Simulation summary

Ba2Ir2Al (C2/c)
functional: DFT (r2SCAN)
net magnetization: 0.00 μ_B/atom

Sr16Ti15PoO48 (R-3)
functional: hybrid DFT (HSE06)
net magnetization: 0.00 μ_B/atom

Ni8Sb11Te5 (R3)
functional: DFT (r2SCAN)
net magnetization: 0.00 μ_B/atom

Cs2Zr9C6Bi2Te2 (R-3)
functional: DFT (r2SCAN)
remark: the magnetic order is undecided
net magnetization: 0.07 μ_B/atom

HfMo6S14I4Br2Cl6 (C2/m)
functional: r2SCAN+rVV10
net magnetization: 0.00 μ_B/atom

ZrCo2Al5 (I4/mmm)
functional: DFT (r2SCAN)
remark: the magnetic order is undecided
net magnetization: 0.06 μ_B/atom

ordered CsTe0.75Se0.25 (P2/m)
functional: r2SCAN+rVV10
net magnetization: 0.00 μ_B/atom

YHO (P2_1/c)
functional: PBE0
net magnetization: 0.00 μ_B/atom

ordered Sc0.25Al0.75N (Pmn2_1)
functional: hybrid DFT (HSE06)
net magnetization: 0.00 μ_B/atom

Ba3Ir4Ge16 (I4/mmm)
functional: r2SCAN+rVV10
net magnetization: 0.00 μ_B/atom

SiP2O7 (P6_3/m)
functional: r2SCAN+rVV10
net magnetization: 0.00 μ_B/atom

RbKSbOF5 (Cm)
functional: r2SCAN+rVV10
net magnetization: 0.00 μ_B/atom

PtTe5 (P2/m)
functional: r2SCAN+rVV10
net magnetization: 0.00 μ_B/atom

CsCuNpSe2S (Cmcm)
functional: DFT (r2SCAN)
remark: the magnetic order is undecided
net magnetization: 0.50 μ_B/atom

CaMn(PO4)2 (C2/m)
functional: r2SCAN+U
net magnetization: 0.00 μ_B/atom

Cu2PtRe3N6 (P-62m)
functional: DFT (r2SCAN)
net magnetization: 0.00 μ_B/atom